Computed values

crystal; symmetry; method; volume [Å³ per atom]
Zn2SiGeN4; Pc, No. 7; MACE-MPA-0 (machine-learned potential); 11